Task: estimate the HSE06 result for CuGaHg2S4 (I-4, #82).
Answer: computed minimum vertical gap between the valence and conduction bands 1.02 eV, density 6.21 g cm⁻³ and E_hull (compound itself excluded from the hull) 7 meV atom⁻¹